DFT results

At the Boltzmann equation in PET-MAD, on a structure that the potential relaxed and DFT didn't level, the zinc tin nitride ZnSnN2 (I-42d) (temperature: 300) shows a wave-like tunneling fraction of κL at 300 K from the Boltzmann transport equation with a machine learning potential of 1 %, a Γ_4ph/Γ_total of heat-carrying modes (300 K, BTE, ML potential) of 5 % and a phonon mean free path at 50% cumulative lattice thermal conductivity at 300 K (BTE, machine-learning potential) of 181.3 nm.

According to HSE06, LaBi(BO3)2 (P1) has a calculated energy gap of 4.57 eV.

According to r2SCAN+rVV10, the silver indium iodide AgInI2 (I4/mcm) has a theoretical density of 6.09 g/cm^3, a signed distance to the hull of all other phases (positive above) of 49 meV atom⁻¹ and an atomization energy per atom of 2.57 eV per atom.

According to r2SCAN, the ytterbium aluminum silicide YbAlSi (Cmcm) has a lowest principal value of ρe-ph at 300 K from the r2SCAN functional of 16.42 μΩ·cm, a ratio of the largest to the smallest principal resistivity calculated with r2SCAN of 2.58, a phonon-limited electrical resistivity at 77 K from the Ziman formula of 2.90 μΩ·cm, a temperature coefficient of the phonon-limited resistivity at 300 K in r2SCAN of 0.382 % per K, a Drude relaxation time at 300 K (r2SCAN) of 20.7 fs and a ħω_p (r²SCAN) of 3.26 eV.

According to a calculation of effective masses (r2SCAN on HSE06's structure, without spin-orbit coupling), InPO4 (I41/amd) has a mh* along the lightest direction of 2.74 m_0, a hole effective mass in the heaviest direction of 8.12 m_0, a splitting between the top two valence bands at the VBM of 0.06 eV, a minimum interband spacing to the next-higher band over near-edge electron states of 1.66 eV and a smallest energy separation to the next band among states near the valence band maximum of 0.05 eV.

At the r2SCAN level, intermetallic La3PdIn5 (P-62m) shows a volume per atom of 27.0 Å^3/atom.

When AgSbS2 (phase not stated) is measured, the formation enthalpy is -103 kJ/mol (298 K, EMF). At the r2SCAN+rVV10 level, AgSbS2 (C2/c) shows a formation energy from the elements of -0.24 eV per atom.

According to PBEsol, intermetallic TiMo3 (Fm-3m) has an electrical resistivity at 300 K of 7.2 μΩ·cm.

Experimentally, SiO2 (quartz, P3121) has a band gap of 9.0 eV (approximate). At the r2SCAN+rVV10 level, SiO2 (P4nc) shows a calculated energy gap of 5.97 eV.

According to r2SCAN+rVV10, AgSbI4 (Cmcm) has a theoretical density of 5.42 g/cm^3, a signed distance to the hull of all other phases (positive above) of 53 meV atom⁻¹ and an atomization energy per atom of 2.24 eV per atom.

At the HSE06 level, the calcium mercury arsenide Ca2HgAs2 (Cmc21) shows a calculated direct band gap of 0.88 eV and a theoretical density of 5.61 g/cm^3.

At the r2SCAN level, Nb4TcTe4 (I4/m) shows a r.m.s. velocity on the Fermi surface of 2.00 10⁵ m/s.

According to HSE06 with spin-orbit coupling, K2Zr2CBi2 (I4/mmm) has an energy gap Eg from HSE06 with spin-orbit interaction of 0.00 eV and a topologically nontrivial band gap calculated with HSE06 of 0.00 eV.

At the PBEsol, Reuss's bound at 300 K level, ScMg4Rh6P6 (Im-3m) shows a Reuss lower bound on the bulk modulus at T = 300 K from GGA-PBEsol of 140.1 GPa.

At the HSE06 level, the magnesium cadmium arsenide Mg2CdAs2 (P-3m1) shows a volume per atom of 22.0 Å^3/atom.

As measured, BaSi2 (P-3m1) has a density of 4.26 g/cm³ (high-pressure form, EuGe2 type). At the r2SCAN+rVV10 level, trigonal BaSi2 (P-3m1) shows a theoretical density of 4.25 g/cm^3, a signed distance to the hull of all other phases (positive above) of 12 meV atom⁻¹, an atomization energy per atom of 4.41 eV per atom and a DOS at EF of 0.28 per eV per atom.

At the an optimally tuned hybrid (PBE-based) level, the sodium beryllium phosphide NaBeP (P4/nmm) shows a min. direct gap minus Eg (optimally tuned hybrid DFT) of 0.06 eV, a tuned short-range exact-exchange mixing parameter of 24.5 % and a spread Ω of the Wannier function used in the optimal tuning of 3.06 Å².

According to r2SCAN+rVV10, InSiH2Cl (P21/m) has a formation energy from the elements of -0.35 eV per atom.

According to r2SCAN+D4, Lu2(CN2)Br4 (C2/m) has a formation energy from the elements of -1.56 eV per atom.

At the r2SCAN level, Li10PbSi2O10 (C2/m) shows an electronic contribution to the dielectric constant from r2SCAN of 3.05.

At the r2SCAN level, intermetallic BaPt (P63/mmc) shows an electrical resistivity at 300 K of 29.2 μΩ·cm.

At the r2SCAN+rVV10 level, the thallium aluminum telluride TlAlTe2 (I-42d) shows a theoretical density of 6.00 g/cm^3, a signed distance to the hull of all other phases (positive above) of 84 meV atom⁻¹ and an atomization energy per atom of 3.24 eV per atom.

According to r2SCAN, vulcanite CuTe (Pmmn) has a magnetic moment of 0.00 μB/atom.

According to r2SCAN, LiAsP2O7 (P21) has a magnetic moment of 0.00 μB/atom.